crystal & system & method & remark & result \\
\hline
PtTe & (101) film, about 14 Å thick & hybrid DFT (HSE06) & doubtful & electron affinity 4.57 eV \\
Al$_2$Ag$_4$La & (100)-cut slab, ≈10-Å-thick layer with the outermost Ag substituted by Cu, indices in the ordered crystal's lattice basis & HSEsol & doubtful & density of states within about 0.2 eV of the Fermi level 0.383 states/eV per atom \\